Experimentally, Ag2CdGeS4 (orthorhombic, Pna2_1, Pna21) has a band gap of 2.32 eV. According to DD-RSH-CAM, Ag2CdGeS4 [I-42m] has a theoretical widest gap near the Fermi level of 2.068 eV and a theoretical gap between filled and empty levels of 2.068 eV.
According to HSE06, a neutral vacant tellurium site (site 5 of 7) in MgCd3Hg3Te7 [Cm] (42-atom host supercell, chemical potentials taken from the elemental phases) (remark: doubtful: it includes the strain energy of another functional's geometry) has a formation energy of 2.58 eV.
At the MACE-MPA-0 (machine-learned potential) level, an oxygen-for-nitrogen substitution in pyrite-type GeN2 (1-in-16 replacement) shows a substitution energy of -2.82 eV.
According to r2SCAN, Ti2MnSe3S3 [Cm] has a magnetic moment of 0.34 μB/atom.
At the r2SCAN+rVV10 level, a neutral vacant germanium site (site 2 of 2) in ordered Ge0.75Si0.25C [P-6m2] (32-atom simulation cell) shows a net spin moment of the cell of 4 μB and a largest spin moment on one atom of 0.520 μB.
According to r2SCAN, a neutral vacant germanium site in ZrGe2Si3N8 [Imm2] (28-atom simulation cell) has a net spin moment of the cell of 2 μB and a largest spin moment on one atom of 0.538 μB.
According to r2SCAN, an aluminum-for-gallium substitution in Mg3Ga [Pmmn] (1-in-8 replacement) has a substitution energy of 0.36 eV.
At the HISS level, GdSeO3Cl(010) [Pnma] (10.5 Å thick layer) shows a theoretical band gap of 6.34 eV.
Experimentally, V2AlC (P63/mmc) has a density of 4.81 g/cm³ (polycrystal). According to r2SCAN, vanadium aluminum carbide (V2AlC) [R3m] has a lattice constant a of 2.882 Å, a lattice constant c of 19.75 Å, a density of 4.941 g/cm³, a mean distance to the nearest neighbour of 2.186 Å and a shortest distance between two atoms of 2.005 Å.
According to SevenNet-0 (machine-learned potential), Rh5Cu [P4/mmm] has a volume of 14.0 Å³/atom.
According to PBEsol, the (100) surface of BaPdCuSb2 [P4/nmm] (7.0 Å film) has a density of states within about 0.2 eV of the Fermi level of 0.730 states/eV per atom.
At the HSE06 level, RhCo3 [P63/mmc] shows a theoretical band gap of 0.00 eV.
At the LDA level, a neutral Sc-on-Zr antisite in MgScZr [P4/nmm] (24-atom cell, from the pure elements) (remark: doubtful: it includes the strain energy of another functional's geometry) shows a formation energy of -0.02 eV.
At the HSE06 level, MgLaNi2P2 [P-3m1] shows a density of states within about 0.2 eV of the Fermi level of 0.369 states/eV per atom.
According to optB88-vdW, La2Pt3NiIn2 [P3m1] has a density of states within about 0.4 eV of the Fermi level of 0.529 states/eV per atom.
According to r2SCAN, HfTiGe(001) [I4/mmm] (7.4 Å thick layer) has a surface energy of 1.89 J/m2.
At the HSE06+D3 level, a two-dimensional crystal of gallium monochloride (GaCl) [C2/m] (3-layer) shows a cleavage energy of 0.13 J/m2.
According to r2SCAN+SOC, Pd5Cu4(101) [I4/mmm] (13.4 Å thick layer) has a work function of 4.86 eV.
According to r2SCAN, Y4SiAs2Se [I-4m2] has a density of states within about 0.2 eV of the Fermi level of 0.130 states/eV per atom.
At the TM level, ZrNbNiP(010) [P21/m] (5.3 Å thick layer) (remark: doubtful: it includes the strain energy of another functional's geometry) shows a surface energy of 2.63 J/m2.
At the HSE06 level, Si substituting for Ga in GaGeO3 [P-31m] (1 in 6) shows a theoretical widest gap near the Fermi level of 3.373 eV and a theoretical gap between filled and empty levels of 0.000 eV.
According to HISS, V3Ga2(100) [P4/mbm] (9.8 Å thick layer) has a theoretical band gap of 0.00 eV.
According to optB88-vdW, Al substituting for Cu in La2CuO4 [Cmce] (1 in 4) (remark: doubtful: it includes the strain energy of another functional's geometry) has a substitution energy of -5.40 eV.
According to SOGGA, VW3Co4Ge4 [Pm] has a density of states within about 0.4 eV of the Fermi level of 0.734 states/eV per atom.